[HSE06+SOC] Al₀.₃₇₅Ga₀.₆₂₅As₀.₅₆₂₅Sb₀.₄₃₇₅/In₀.₁₂₅Ga₀.₈₇₅As₀.₅₆₂₅Sb₀.₄₃₇₅, strained to InP (001): ΔE_c (In₀.₁₂₅Ga₀.₈₇₅As₀.₅₆₂₅Sb₀.₄₃₇₅ relative to Al₀.₃₇₅Ga₀.₆₂₅As₀.₅₆₂₅Sb₀.₄₃₇₅) = -0.411 eV, ΔE_v (Al₀.₃₇₅Ga₀.₆₂₅As₀.₅₆₂₅Sb₀.₄₃₇₅ relative to In₀.₁₂₅Ga₀.₈₇₅As₀.₅₆₂₅Sb₀.₄₃₇₅) = -0.182 eV, calculated energy gap of Al₀.₃₇₅Ga₀.₆₂₅As₀.₅₆₂₅Sb₀.₄₃₇₅ = 1.216 eV, calculated energy gap of In₀.₁₂₅Ga₀.₈₇₅As₀.₅₆₂₅Sb₀.₄₃₇₅ = 0.623 eV